First-principles data

At the r2SCAN level, Ti2FeIr2CuAl2 (space group P-4m2) shows a magnetic moment per atom of 0.0 μB per atom. According to r2SCAN, Fe$_{2}$Pd$_{8}$Bi (space group #12) has a magnetic moment per atom of 0.8 μB per atom. According to r2SCAN, Ca$_{5}$Y (space group #10) has a magnetic moment per atom of 0.0 μB per atom. At the r2SCAN+U level, CuZnPtO$_{4}$ (space group #74) shows a magnetic moment per atom of 0.0 μB per atom. According to r2SCAN+U, InGeMoO$_{6}$ (space group #102) has a magnetic moment per atom of 0.0 μB per atom. According to r2SCAN, V12CrSi3 (space group Pmmm) has a magnetic moment per atom of 0.1 μB per atom. At the r2SCAN+rVV10 level, Tl$_{2}$PuGeTe$_{4}$ (space group #10) shows a magnetic moment per atom of 0.0 μB per atom. According to r2SCAN+U, Mn$_{2}$CrSbO$_{6}$ (space group #14) has a magnetic moment per atom of 0.0 μB per atom. According to r2SCAN+U, CaCrSiO$_{5}$ (space group #15) has a magnetic moment per atom of 0.2 μB per atom. At the r2SCAN level, Ca$_{2}$YbReO$_{6}$ (space group #14) shows a magnetic moment per atom of 0.1 μB per atom. According to r2SCAN, Ti2Ta6W (space group P-3m1) has a magnetic moment per atom of 0.0 μB per atom. At the r2SCAN+U+rVV10 level, KCuAuBr6 (space group P1) shows a magnetic moment per atom of 0.0 μB per atom. At the r2SCAN+rVV10 level, NaPbNpBr6 (space group P-31c) shows a magnetic moment per atom of 0.4 μB per atom. According to r2SCAN+rVV10, MnVTe4 (space group P2/m) has a magnetic moment per atom of 0.8 μB per atom. According to r2SCAN, Cu2NiAsS4 (space group I-42m) has a magnetic moment per atom of 0.0 μB per atom. According to r2SCAN+U, Na$_{6}$MnF$_{8}$ (space group #225) has a magnetic moment per atom of 0.3 μB per atom. According to r2SCAN, Co3RhIr12 (space group P4/mmm) has a magnetic moment per atom of 0.0 μB per atom. According to r2SCAN, Co$_{2}$Ni$_{9}$Ir (space group #123) has a magnetic moment per atom of 1.0 μB per atom. At the r2SCAN+rVV10 level, RbGdCl$_{4}$ (space group #2) shows a magnetic moment per atom of 0.0 μB per atom. According to r2SCAN, Ba$_{7}$Ru$_{4}$O$_{15}$Cl$_{2}$ (space group #166) has a magnetic moment per atom of 0.1 μB per atom. At the r2SCAN+U level, Bi$_{3}$CuO$_{6}$ (space group #4) shows a magnetic moment per atom of 0.0 μB per atom. According to r2SCAN, YFe$_{6}$As$_{4}$ (space group #187) has a magnetic moment per atom of 0.0 μB per atom. At the r2SCAN level, Zr$_{2}$NbIn (space group #123) shows a magnetic moment per atom of 0.0 μB per atom. At the r2SCAN+U+rVV10 level, TlVCl$_{3}$ (space group #194) shows a magnetic moment per atom of 0.0 μB per atom.